Calculated properties

Cd₂HgSeTe₂ in Cmc2₁, no. 36, (010) surface, 11.7-Å-thick slab | HSE06 hybrid DFT | ionization energy: 5.78 eV
Fe₄Pt₄Ni₅ in I4/m, no. 87 | PET-OMat-S (machine-learned potential) | bulk modulus: 191 GPa
1T-platinum(IV) selenide, neutral platinum self-interstitial (Ptᵢ), 27-atom supercell | rVV10 | density of states within about 0.4 eV of the Fermi level: 0.394 states/eV per atom
MgCdSSe in P4/mmm, no. 123, (110) surface, 16.3-Å-thick slab | DFT (PBEsol) | surface energy: 0.29 J/m²
RbKSn₂Bi₂ in P3m1, no. 156, antimony dopant on a bismuth site (Sb(Bi)) (site 2 of 2), 1 of 8 replaced | PET-OMat-S+D3(BJ) (machine-learned potential) | substitution energy: -0.22 eV
B1 cadmium(II) selenide, sulfur dopant on a selenium site (S(Se)), 1 of 27 replaced | PET-OMAD-S+D3(BJ) (machine-learned potential) | substitution energy: -0.31 eV
SrAu₄CuGa₂ in R3̄m, no. 166, silver dopant on a copper site (Ag(Cu)), 1 of 4 replaced | HSE06 hybrid DFT | density of states within about 0.4 eV of the Fermi level: 0.311 states/eV per atom
Cu₂CdSnSe₃Te in Cm, no. 8, nickel dopant on a copper site (Ni(Cu)), dopant: Ni, 25% | r2SCAN meta-GGA | lattice constant a: 8.445 Å | lattice constant b: 8.353 Å | lattice constant c: 7.200 Å | mean distance from the doped site to its 4 nearest neighbours: 2.436 Å | change in volume per atom: -0.284 %
K₂MgCoH₆ in P3̄m1, no. 164, (112̄0) surface, 11.5-Å-thick slab | SG4 | density of states within about 0.2 eV of the Fermi level: 0.305 states/eV per atom
Mg₂La₃Al₇ in R3̄m, no. 166, zinc dopant on an aluminum site (Zn(Al)) (7-fold site), 1 of 28 replaced | r2SCAN meta-GGA | lattice constant a: 5.769 Å | lattice constant c: 27.43 Å | mean distance from the doped site to its 7 nearest neighbours: 2.841 Å | change in volume per atom: -0.224 %
Ta₅Rh₄Pd in P4/mmm, no. 123, (101) surface, 5.6-Å-thick slab | r2SCAN+SOC | work function: 4.24 eV
VPt₄ in I4/m, no. 87, (110) surface, 13.0-Å-thick slab | r2SCAN meta-GGA | calculated band gap: 0.00 eV